compound; space group; case; method; remark; result
TaInSe2; P-6m2, No. 187; (11-20) slab, 6.8 Å thick; PET-OMAD-S (machine-learned potential); -; surface energy 0.90 J/m2
RbCsPtI6; F-43m, No. 216; Rb-site Ca, on 1 of 4 sublattice sites; DFT (PBEsol); -; change in volume per atom -2.003 %
ordered Mg0.25Cd0.5Zn0.25O; Pm, No. 6; neutral Mg antisite on the Zn site, vs. pure elements, 32 atoms/cell; r2SCAN meta-GGA; doubtful: it includes the strain energy of another functional's geometry; formation energy -2.55 eV
L21 Co2ZnGe; -; (110) slab, 8.0 Å thick; DFT (PBEsol); -; computed band gap 0.00 eV